Computed values

According to r²SCAN-D4//ωB97X-D3(BJ), the gas-phase oxidative addition of NH3 to RuCl2(CO)2 to form RuH(NH2)Cl2(CO)2 (remark: the same calculation in ωB97M-V missed its lab check on activation energies) has an activation enthalpy at 298 K relative to the separated reactants on the singlet surface of 67.0 kJ mol⁻¹. According to PBEsol ΔSCF on r²SCAN+rVV10 geometries, a B atom (bonded to 3 F, and to O of the surface) of intact adsorbed BF3 on hydroxylated monoclinic HfO2(-111) surface (2.3 terminal OH/nm², 2.3 bridging OH/nm²) (surface concentration Γ = 0.76 nm⁻²) (remark: not checked against measurements) has a B 1s binding energy shift relative to B bonded to 3 F in gas-phase BF3 of -3.35 eV.